{"formula": "Ga4Al4Te3Se5", "sg": "P3m1, #156", "case": "P replacing Se (P_Se) (site 2 of 5), 1 of 20 replaced", "xc": "r2SCAN+D4", "remark": "doubtful: the moment doesn't fit the electron count, so bands are partly filled on this k-mesh", "net magnetic moment of the simulation cell (spin only) [Bohr magnetons]": 0.778, "maximum local spin moment [Bohr magnetons]": 0.158}
{"formula": "MoIr2", "sg": "I41/amd, #141", "case": "(001)-oriented surface, thickness t = 11.5 Å", "xc": "DFT (r2SCAN)", "work function φ [eV]": 5.07}
{"formula": "BaSF", "sg": "C2/m, #12", "case": "(100)-oriented surface, thickness t = 11.7 Å", "xc": "HSE12s", "EA [eV]": 0.98}
{"formula": "manganese ditelluride (MnTe2)", "sg": "Cmcm, #63", "case": "neutral Te-on-Mn antisite defect (Te_Mn), Mn-rich environment, 24 atoms per supercell", "xc": "hybrid DFT (HSE06)", "remark": "doubtful: it includes the strain energy of another functional's geometry", "formation energy [eV]": 2.61}